| compound | symmetry | case | theory | result |
|---|---|---|---|---|
| LuCuNiGe$_2$ | P4/nmm, tetragonal | - | GGA-PBE | maximum spin magnetic moment on a single atom 0.000 Bohr magnetons |
| α-LiAlO$_2$ | R$\bar{3}$m, rhombohedral | at 6 GPa | GGA-PBE | reciprocal of the direction-averaged inverse hole effective mass 1.732 mₑ |
| Ag$_2$Al$_3$ | P$\bar{3}$m1, trigonal | uniaxial [0001] strain of -3% | GGA-PBE | atomic volume 18 A^3/atom |
| K$_2$AgSbBr$_6$ | Fm$\bar{3}$m, cubic | at 4 GPa | DFT-LDA | atomic volume 29 A^3/atom |